PBEsol predicts that KLaTi2O6 (space group No. 25) (remark: doubtful) has a hole mass (harmonic mean over directions) of 1.184 m_e. LDA gives KFeSe2 (space group No. 15) ((001) in-plane biaxial strain of +0.75%) a hole mass (harmonic mean over directions) of 0.947 m_e and a largest spin moment on one atom of 2.942 μB. In experiments on unstrained KFeSe2 (C2/c), the ordered moment is 3 μB (for Fe, moment perpendicular to chain). PBEsol predicts that KLaSiS4 (space group P21/m) (-1.5% uniaxial strain along [100], other dimensions held) (remark: doubtful) has a hole mass (harmonic mean over directions) of 0.619 m_e. GFN1-xTB (tight binding) gives ordered MoS0.25Se1.75 (space group No. 6) ((001) in-plane biaxial strain of -1.5%) (remark: doubtful: it relaxed to a cell whose proportions differ from the given one's by over 8%) a hole mass (harmonic mean over directions) of 1.331 m_e, an energy relative to the unstrained cell of 4.459 meV/atom and a mean in-plane stress, positive in tension of -2.455 GPa. r2SCAN predicts that cubic tungsten(VI) oxide ((001) in-plane biaxial strain of +1%) (remark: doubtful) has a hole mass (harmonic mean over directions) of 1.688 m_e. PBEsol predicts that InGaAl2Se6 (space group No. 6) ([001]–[010] shear strain: +4.5%) has a hole mass (harmonic mean over directions) of 0.750 m_e, an energy relative to the unstrained cell of 0.385 meV/atom and a shear stress of 0.096 GPa. PBE predicts that BaGe6N8 (space group No. 44) (remark: doubtful) has a hole mass (harmonic mean over directions) of 1.255 m_e. PBE predicts that a free-standing 2D crystal of Mg2SiSe6S has a hole mass (harmonic mean over directions) of 0.577 m_e.